Computed values

[transition-state theory on rev-vdW-DF2//r2SCAN+rVV10] clean (111) surface of copper, reaction [C4H3S]* + Ru(tmm)(CO)3 → [C4H3S]Ru(tmm)(CO)2* + CO (Ru(tmm)(CO)3 = tricarbonyl(trimethylenemethane)ruthenium) at a full inhibitor layer of thiophene (bound by thiophene → C4H3S* + ½ H2; 4.7 per nm²), less one molecule per cell,, lateral cell area 1.48 nm², under 10 Pa of gas (remark: not checked against measurements; an unconfirmed saddle; with estimated vibrations): Arrhenius activation energy of the reaction from the adsorbed state at 250 °C = 1.98 eV, log10 k_fwd (k_fwd in s⁻¹, adsorbed reactant) at 250 °C = -6.5, lg(k_rev/s⁻¹), T = 250 °C = 6.8, base-10 logarithm of the reactive sticking coefficient, 250 °C = -19.7
[transition-state theory on optB88-vdW//r2SCAN+rVV10] wurtzite CoO(0001) with 5.7 bridging OH per nm² (a model of cobalt's native oxide), reaction O-H* + Mo(NtBu)2(NMe2)2 → O-Mo(NtBu)2(NMe2)* + HNMe2 (Mo(NtBu)2(NMe2)2 = bis(tert-butylimido)bis(dimethylamido)molybdenum), 1.40 nm² cell, gas at 10 Pa (remark: r2SCAN+rVV10 missed its lab check on sticking probabilities; this method nearly closes the oxide's gap): Arrhenius activation energy of the reaction from the adsorbed state at 250 °C = 0.14 eV, log10 k_fwd (k_fwd in s⁻¹, adsorbed reactant) at 250 °C = 11.6, lg(k_rev/s⁻¹), T = 250 °C = 4.8, base-10 logarithm of the reactive sticking coefficient, 250 °C = 0.0
[transition-state theory on r2SCAN+rVV10] bare cubic TaN(100), distorted, reaction SiMe3(NMe2) → C5H14NSi* + H* (by C-H scission, on the surface's metal atoms; SiMe3(NMe2) = (dimethylamino)trimethylsilane), 1.54 nm² cell, gas at 10 Pa (remark: this method missed its lab check on sticking probabilities; a structure isn't fully relaxed; the ideal slab's distortion is peculiar to this cell): Arrhenius activation energy of the reaction from the adsorbed state at 250 °C = 0.59 eV, log10 of the attempt frequency for reaction from the adsorbed state in s⁻¹ at 250 °C = 12.4, log10 k_fwd (k_fwd in s⁻¹, adsorbed reactant) at 250 °C = 6.8, lg(k_rev/s⁻¹), T = 250 °C = -5.6, base-10 logarithm of the reactive sticking coefficient, 250 °C = -0.4
[transition-state theory on ωB97M-V//r2SCAN+rVV10] aminated monoclinic HfO2(001), with 3.8 bridging NH2 and 3.8 bridging OH per nm², reaction Mo(CO)6 → Mo(CO)5* + CO, 1.06 nm² cell, gas at 10 Pa (remark: r2SCAN+rVV10 missed its lab check on sticking probabilities; the slab has a lower form): Arrhenius activation energy of the reaction from the adsorbed state at 250 °C = 1.29 eV, log10 k_fwd (k_fwd in s⁻¹, adsorbed reactant) at 250 °C = 0.6, lg(k_rev/s⁻¹), T = 250 °C = 8.3, base-10 logarithm of the reactive sticking coefficient, 250 °C = -10.6
[transition-state theory on rev-vdW-DF2//r2SCAN+rVV10] amorphous MoO3, OH coverage 4.1 nm⁻² (native MoOx model), reaction Ru(EtCp)2 → C14H17Ru* + H* (by C-H scission; Ru(EtCp)2 = bis(ethylcyclopentadienyl)ruthenium) at a full inhibitor layer of acetic acid (bound by AcOH + OH* → C2H3O2* + H2O; 4.1 per nm²), lateral cell area 1.46 nm², under 10 Pa of gas (remark: not checked against measurements; a structure isn't fully relaxed; its electronic state is in doubt; one patch of a glass that a learned potential made; other bonds change too; the reference layer relaxed to a lower form; with estimated vibrations): Arrhenius activation energy of the reaction from the adsorbed state at 250 °C = 0.78 eV, log10 k_fwd (k_fwd in s⁻¹, adsorbed reactant) at 250 °C = 4.8, log10 of the forward rate per site in s⁻¹ at 250 °C, ignoring the reverse reaction = -4.4
[transition-state theory on optB88-vdW//r2SCAN+rVV10] methylated amorphous SiO2 (a model of SiOCH), with 2.8 Si-CH3 and 1.4 OH per nm², carrying the product of O-H* + Mo(C6H6)2 → O-Mo(C6H6)(C6H6·H)*, reaction Mo(C6H6)(C6H6·H)* + H2 → Mo(C6H6·H)(H2)* + C6H6 (with the co-reactant's H-H bond parted), 1.45 nm² cell, gas at 10 Pa (remark: not checked against measurements; a lower path may exist; one patch of a glass that a learned potential made; the slab may have a lower form): Arrhenius activation energy of the reaction from the adsorbed state at 250 °C = 0.78 eV, log10 k_fwd (k_fwd in s⁻¹, adsorbed reactant) at 250 °C = 3.7, base-10 logarithm of the reactive sticking coefficient, 250 °C = -8.9
[transition-state theory on rev-vdW-DF2//r2SCAN+rVV10] clean (0001) surface of ruthenium, reaction Ru(acac)3 → C15H20O6Ru* + H* (by C-H scission; Ru(acac)3 = tris(acetylacetonato)ruthenium) at a full inhibitor layer of bis(dimethylamino)dimethylsilane (bound by SiMe2(NMe2)2 → SiC6H17N2* + ½ H2; 1.9 per nm²), less one molecule per cell,, lateral cell area 1.57 nm², under 10 Pa of gas (remark: not checked against measurements; from a constrained structure, not a true saddle; the top may be a constrained point on the way into the layer; with estimated vibrations): Arrhenius activation energy of the reaction from the adsorbed state at 250 °C = 1.02 eV, log10 k_fwd (k_fwd in s⁻¹, adsorbed reactant) at 250 °C = 2.3, lg(k_rev/s⁻¹), T = 250 °C = -3.3, base-10 logarithm of the reactive sticking coefficient, 250 °C = -7.0
[transition-state theory on ωB97M-V//r2SCAN+rVV10] amorphous WO3 with 4.1 OH/nm² (native-oxide model for W) after O-H* + MoO2Br2 → O-MoO2Br* + HBr, reaction MoO2Br* + H2 → MoHO2* + HBr, lateral cell area 1.46 nm², under 10 Pa of gas (remark: not checked against measurements; one patch of a glass that a learned potential made): Arrhenius activation energy of the reaction from the adsorbed state at 250 °C = 1.02 eV, log10 k_fwd (k_fwd in s⁻¹, adsorbed reactant) at 250 °C = 0.2, lg(k_rev/s⁻¹), T = 250 °C = 9.1, Arrhenius activation energy of the gaseous product's desorption step, 250 °C = 0.30 eV, log10(k_des/s⁻¹) of the gaseous product at 250 °C = 11.3, base-10 logarithm of the reactive sticking coefficient, 250 °C = -12.1
[transition-state theory on optB88-vdW//r2SCAN+rVV10] (2×1)-reconstructed Si(100) with each dimer capped by one NH2 and one H (NH2 groups all on the same side of the row), reaction N-H* + Hf(NEtMe)4 → N-Hf(NEtMe)3* + HNEtMe (Hf(NEtMe)4 = tetrakis(ethylmethylamido)hafnium), lateral cell area 1.18 nm², under 10 Pa of gas (remark: r2SCAN+rVV10 missed its lab check on sticking probabilities; crowded by its periodic images): Arrhenius activation energy of the reaction from the adsorbed state at 250 °C = 0.25 eV, log10 k_fwd (k_fwd in s⁻¹, adsorbed reactant) at 250 °C = 9.8, lg(k_rev/s⁻¹), T = 250 °C = 8.7, base-10 logarithm of the reactive sticking coefficient, 250 °C = -0.8
[transition-state theory on HSE06-D3(BJ)//r2SCAN+rVV10] hydroxyl-covered wurtzite ZnO(0001) (bridging OH coverage 5.6 nm⁻²), reaction O-H* + Hf(NEtMe)4 → O-Hf(NEtMe)3* + HNEtMe (Hf(NEtMe)4 = tetrakis(ethylmethylamido)hafnium), lateral cell area 1.08 nm², under 10 Pa of gas (remark: r2SCAN+rVV10 missed its lab check on sticking probabilities; crowded by its periodic images; includes a rearrangement of the surface; other bonds change too; the polar slab has an unscreened field; with estimated vibrations): Arrhenius activation energy of the reaction from the adsorbed state at 250 °C = 0.50 eV, log10 k_fwd (k_fwd in s⁻¹, adsorbed reactant) at 250 °C = 9.5
[transition-state theory on rev-vdW-DF2//r2SCAN+rVV10] clean (110) surface of molybdenum, reaction Mo(CO)6 → Mo(CO)5* + CO* at a full inhibitor layer of N,N-dimethylaniline (bound by PhNMe2 → C8H10N* + ½ H2; 2.0 per nm²), less one molecule per cell,, lateral cell area 1.54 nm², under 10 Pa of gas (remark: not checked against measurements; an unconfirmed saddle; with estimated vibrations): Arrhenius activation energy of the reaction from the adsorbed state at 250 °C = 0.37 eV, log10 k_fwd (k_fwd in s⁻¹, adsorbed reactant) at 250 °C = 9.5, lg(k_rev/s⁻¹), T = 250 °C = 7.2, log10 of the forward rate per site in s⁻¹ at 250 °C, ignoring the reverse reaction = 4.2
[transition-state theory on r2SCAN+rVV10] clean (100)-oriented TiN surface, reaction MoO2Cl2 → MoO2Cl* + Cl* at a full inhibitor layer of 1,2-ethanedithiol (bound by ethanedithiol → C2H5S2* + ½ H2; 3.4 per nm²), less one molecule per cell,, lateral cell area 1.78 nm², under 10 Pa of gas (remark: not checked against measurements; an unconfirmed saddle; the reference layer relaxed to a lower form; with estimated vibrations): Arrhenius activation energy of the reaction from the adsorbed state at 400 °C = 1.04 eV, log10 of the attempt frequency for reaction from the adsorbed state in s⁻¹ at 400 °C = 13.2, log10 k_fwd (k_fwd in s⁻¹, adsorbed reactant) at 400 °C = 5.4, log10 of the forward rate per site in s⁻¹ at 400 °C, ignoring the reverse reaction = 4.1
[transition-state theory on optB88-vdW//r2SCAN+rVV10] amorphous Si3N4 with 4.3 NH2 and 4.3 NH per nm², reaction N-H* + Ru(EtCp)2 → N-Ru(EtCp)* + EtCpH (Ru(EtCp)2 = bis(ethylcyclopentadienyl)ruthenium) at a full inhibitor layer of phenol (bound by phenol → C6H5O* + H*; 1.7 per nm²), 1.16 nm² cell, gas at 10 Pa (remark: not checked against measurements; its edge-sharing tetrahedra may be unusually reactive; one patch of a glass that a learned potential made; the slab has a lower form; with estimated vibrations): Arrhenius activation energy of the reaction from the adsorbed state at 250 °C = 2.48 eV, log10 k_fwd (k_fwd in s⁻¹, adsorbed reactant) at 250 °C = -11.0, lg(k_rev/s⁻¹), T = 250 °C = 6.5, Arrhenius activation energy of the gaseous product's desorption step, 250 °C = 0.94 eV, log10(k_des/s⁻¹) of the gaseous product at 250 °C = 9.4, base-10 logarithm of the reactive sticking coefficient, 250 °C = -17.6
[transition-state theory on HSE06-D3(BJ)//r2SCAN+rVV10] amorphous Al2O3 with 7.2×10¹⁴ OH/cm², reaction C4H7O2* + H2 → nPrCOOH + H* at a full inhibitor layer of butanoic acid (bound by nPrCOOH + OH* → C4H7O2* + H2O; 4.5 per nm²), lateral cell area 1.11 nm², under 10 Pa of gas (remark: r2SCAN+rVV10 missed its lab check on layers' densities and losses; a higher saddle may lie on the way; one patch of a glass that a learned potential made; the reference surface relaxed to a lower form; the slab has a lower form): Arrhenius activation energy of the reaction from the adsorbed state at 250 °C = 1.82 eV, log10 k_fwd (k_fwd in s⁻¹, adsorbed reactant) at 250 °C = -6.1, lg(k_rev/s⁻¹), T = 250 °C = 7.7, base-10 logarithm of the reactive sticking coefficient, 250 °C = -19.9
[transition-state theory on r2SCAN+rVV10] clean (110) surface of tungsten, reaction Hf(NMe2)4 → C8H23HfN4* + H* (by C-H scission; Hf(NMe2)4 = tetrakis(dimethylamido)hafnium) at a full inhibitor layer of FC6H4NH2 (bound by FC6H4NH2 → C6H5NF* + ½ H2; 2.7 per nm²), less one molecule per cell,, lateral cell area 1.48 nm², under 10 Pa of gas (remark: not checked against measurements; with estimated vibrations): Arrhenius activation energy of the reaction from the adsorbed state at 250 °C = 0.06 eV, log10 of the attempt frequency for reaction from the adsorbed state in s⁻¹ at 250 °C = 13.1, log10 k_fwd (k_fwd in s⁻¹, adsorbed reactant) at 250 °C = 12.5, lg(k_rev/s⁻¹), T = 250 °C = 3.8, base-10 logarithm of the reactive sticking coefficient, 250 °C = -0.1
[transition-state theory on r2SCAN+rVV10] model Ru native oxide: disordered RuO2 overlayer on Ru(0001), 3.8 OH per nm², reaction O-H* + HfCl4 → O-HfCl3* + HCl at a full inhibitor layer of butanethiol (bound by BuSH + OH* → C4H9S* + H2O; 3.8 per nm²), less one molecule per cell,, lateral cell area 1.57 nm², under 10 Pa of gas (remark: not checked against measurements; its electronic state is in doubt; one patch of a glass that a learned potential made; the reference layer relaxed to a lower form; with estimated vibrations): Arrhenius activation energy of the reaction from the adsorbed state at 250 °C = 1.06 eV, log10 of the attempt frequency for reaction from the adsorbed state in s⁻¹ at 250 °C = 13.1, log10 k_fwd (k_fwd in s⁻¹, adsorbed reactant) at 250 °C = 2.9, lg(k_rev/s⁻¹), T = 250 °C = 10.6, base-10 logarithm of the reactive sticking coefficient, 250 °C = -0.2